First-principles data

MS0 run on trigonal RbGaGeBr6 (P312, no. 149) finished: heat of formation = -1.0 eV atom⁻¹
DFT-r2SCAN run on Ca7LaZn2 (Amm2) finished: heat of formation = 0.0 eV atom⁻¹
vdW-DF-cx run on tetragonal CdFe2SiP (I4mm, no. 107) finished: heat of formation = -0.2 eV atom⁻¹
DD-RSH-CAM run on GeF4 (I-43m), at 3 GPa finished: calculated lowest direct band-gap energy E_dir = 13.26 eV
optB88-vdW run on monoclinic Ru4Al9In3 (P2/m, no. 10) (remark: doubtful: it includes the strain energy of another functional's geometry) finished: heat of formation = -0.4 eV atom⁻¹
DFT-HSE06 run on cubic Hf8CN (Fm-3m, no. 225) finished: lowest optical-branch frequency at the BZ center (negative for an imaginary mode) = -40.71 cm^-1
DFT-PBEsol run on Cu2CdTiS4 (I-42m), -1% uniaxial strain along [100] (remark: doubtful) finished: ε(0) = 15
DFT-PBEsol run on rhombohedral HgIn4Sb4S (R3m, no. 160), -1% uniaxial strain parallel to [1-100] finished: lowest optical-branch frequency at the BZ center (negative for an imaginary mode) = 16.88 cm^-1
DFT-PBEsol run on orthorhombic B2PSb (Pmc21, no. 26) finished: heat of formation = 0.1 eV atom⁻¹
DFT-r2SCAN run on rhombohedral Yb2BiTe (R-3m, no. 166) (remark: doubtful: it relaxed to a cell whose proportions differ from the given one's by over 8%; without LO-TO splitting) finished: ω_max(Γ) = 122 cm^-1
DFT (LDA) run on tetragonal SnHg4Se5 (I-4, no. 82) finished: electron band mass = 0.49 m₀
DFT-PBEsol run on rhombohedral TlScF6 (R-3, no. 148), under 15 GPa pressure finished: calculated band gap = 4.0 eV
DFT-r2SCAN run on tetragonal BNbO4 (I-4, no. 82) (remark: without LO-TO splitting) finished: ω_max(Γ) = 1134 cm^-1
DFT-PBEsol run on hexagonal Ta2V3N5 (P-6m2, no. 187) finished: c33 = 895.4 GPa, c44 = 257.1 GPa, ν_VRH = 0.205, longitudinal acoustic velocity (polycrystalline average) = 8.177 km/s, isotropic aggregate VS = 4.980 km/s, Debye temperature ΘD from the average sound velocity = 777.7 K
MACE-MPA-0 (machine-learned potential) run on AuBiO2 (P21/m) finished: heat of formation = -0.9 eV atom⁻¹
DFT-PBEsol run on AgAuZnCl4 (I-4) finished: atomic volume = 25 Å^3/atom